First-principles data

Mg₃Y₃RhSi₂ (space group P6̄2m, No. 189) | GGA-PBEsol | C33 125.8 GPa | C44 72.01 GPa | Poisson's ratio (Voigt–Reuss–Hill average) 0.236 | longitudinal wave speed c_L in a polycrystal 5.768 km/s | transverse elastic wave velocity in the polycrystal 3.392 km/s | θ_D from elastic constants 407.9 K
ordered Ta₂W₀.₅Mo₀.₅ (space group P4/mmm, No. 123) | GGA-PBEsol | C33 340.0 GPa | C44 46.90 GPa | direction-averaged Drude plasma frequency 7.018 eV | intraband plasma frequency ω_p (E ∥ ab) 7.633 eV | Drude plasma energy ħω_p along the c axis 5.590 eV | product of resistivity and electron mean free path, averaged over directions 6.423 10⁻¹⁶ Ω m²
Ag₂Rh₅ (space group I4/mmm, No. 139) | GGA-PBEsol | C33 292.6 GPa | C44 105.3 GPa | Poisson's ratio (Voigt–Reuss–Hill average) 0.298 | longitudinal wave speed c_L in a polycrystal 5.402 km/s | transverse elastic wave velocity in the polycrystal 2.900 km/s | θ_D from elastic constants 396.6 K
VSn2Se6 (space group R-3) | rVV10 (remark: not the ground state; doubtful) | C33 40.14 GPa | C44 7.12 GPa | Poisson's ratio (Voigt–Reuss–Hill average) 0.343